Simulation summary

formula	symmetry	theory	tuned share of exact exchange at short range [%]	spread of the Wannier function that it's tuned on [Å²]
beta-cadmium diphosphide	P43212	an optimally tuned hybrid (PBE-based)	21.3	2.13
gittinsite (CaZrSi2O7)	-	an optimally tuned hybrid (PBE-based)	32.9	0.90
ordered Mg0.5Cd0.25Zn0.25Se	I-42m	an optimally tuned hybrid (PBE-based)	38.0	2.76
CuPN2	I-42d	an optimally tuned hybrid (PBE-based)	28.1	2.11
Ba3Te2O9	P63/mmc	an optimally tuned hybrid (PBE-based)	26.0	1.89
CdAsP	I212121	an optimally tuned hybrid (PBE-based)	23.3	4.31
BaS4O13	C2/c	an optimally tuned hybrid (PBE-based)	38.5	1.80
ordered ZnSiAs1.5P0.5	C2	an optimally tuned hybrid (PBE-based)	26.0	3.34